DFT results

1. VPd in Pnma, (110) surface, 7.9 Å film: SevenNet-l3i5 (machine-learned potential) surface energy 1.74 J/m2